Compound  System  Method  Remark  Energy of solution from the gas phase (negative if energetically favourable) [eV]
amorphous Si40C44H60 (SiC:H, [H] = 42 at.%)  one CO molecule, at the minimum-energy site of one simulation cell, centre 2.28 Å from the closest atom of the guest-free glass, closest contact C···H = 2.24 Å  rev-vdW-DF2 on r²SCAN+rVV10 geometries  not checked against measurements; the glass is a bond-switching model; for the intact gas, which may also react with the glass  0.03